First-principles data

We ran DFT (PBEsol) on Zn incorporated on the Ga sublattice (ZnGa) in tetragonal CuGa2AsS2 (No. 119) (1 in 10) and found that its optical reflectance for 589 nm light is 27.81 %, its index of refraction at 589 nm is 3.153, its absorption index k at 589 nm is 0.473, its index of refraction at 193 nm is 1.736 and its absorption index k at 193 nm is 2.532.
We ran DFT (PBEsol) on InAl5 (P2/m) and found that its optical reflectance for 589 nm light is 93.01 %, its index of refraction at 589 nm is 0.906, its absorption index k at 589 nm is 6.945, its index of refraction at 193 nm is 0.109 and its absorption index k at 193 nm is 2.179.
We ran rev-vdW-DF2 on B incorporated on the O sublattice (BO) in CdI2-type nickel dioxide (1 in 18) and found that its optical reflectance for 589 nm light is 44.98 %, its index of refraction at 589 nm is 3.453, its absorption index k at 589 nm is 2.297, its index of refraction at 193 nm is 1.080 and its absorption index k at 193 nm is 1.303.
When rhombohedral Li2RuBr6 (No. 148) is calculated with r²SCAN+rVV10, the optical reflectance for 589 nm light is 16.39 %, the index of refraction at 589 nm is 2.263, the absorption index k at 589 nm is 0.423, the index of refraction at 193 nm is 1.638 and the absorption index k at 193 nm is 0.092.